According to DFT-r2SCAN, H interstitial at the Si-core 30° basal Shockley partial dislocation in C1 Si1 in P63mc (4H polytype, Burgers vector 1/3⟨1-100⟩, line along ⟨11-20⟩, glide plane (0001), core structure: glide set, with its core atoms paired along the line, one defect per 12.3 Å of line) has a H nearest-neighbour distance at the dislocation core (q = +1) of 1.5 Å, a q_Löwdin(H) at the dislocation core, defect charge q = +1 of -0.18 e, a core-centre distance of the minimum-energy site, charge +1 of 0.4 Å and an excess Voronoi volume of its most stable site in the clean dislocation core, for charge state +1 of 2.4 %.